r²SCAN run on a-InGaZnO₄ obtained at a quenching rate of 3 K ps⁻¹, Zn atom (neighbours O at 1.91, 1.94, 2.09, 2.17 and 2.29 Å; nearest metal Ga at 2.95 Å; 4.87 Å from the defect) at an O vacancy holding one H (charge 0; as H on metal; the missing O was bonded to 1 In, 1 Ga and 2 Zn; nearest metals Ga at 1.8 Å, Zn at 2.1 Å, In at 2.4 Å, Zn at 2.5 Å and Ga at 3.5 Å) (remark: not checked against measurements; a learned potential made the glass; it may ionize in a larger cell; the isotropic part lacks core polarization; this form is never the stable one in HSE06) finished: isotropic ⁶⁷Zn hyperfine coupling = 22.2 MHz, principal ⁶⁷Zn hyperfine value (smallest in size) = 21.3 MHz, principal ⁶⁷Zn hyperfine value (middle in size) = 21.5 MHz, principal ⁶⁷Zn hyperfine value (largest in size) = 23.7 MHz